Calculated properties

exchange reaction WH2F4(g) + SiH4(g) → WH3F3(g) + SiH3F(g); ωB97X-D3(BJ); first reactant's reacting W–F bond length 1.86 angstrom; first-reactant Mayer bond order for the W–F bond that undergoes reaction 1.04; Hirshfeld atomic charge on tungsten in reactant 1 0.83 e; length of the reacting Si–H bond in the second reactant 1.48 angstrom; Mayer bond order in reactant 2 of the Si–H bond involved in the reaction 0.96; Hirshfeld (stockholder) charge of silicon in the second reactant 0.29 e
first-order saddle point on the gas-phase protolysis pathway from WOF4 + PH3 to WO(PH2)F3 + HF, on the singlet surface; ωB97X-D3(BJ); r(W–F) for the bond being broken 2.21 angstrom; Mayer bond order of the scissile tungsten–fluorine bond 0.39; r(H–P) for the bond being broken 1.62 angstrom; Mayer bond order of the scissile hydrogen–phosphorus bond 0.59; bond-forming W···P distance 2.54 angstrom; Mayer bond order of the developing tungsten–phosphorus bond 0.79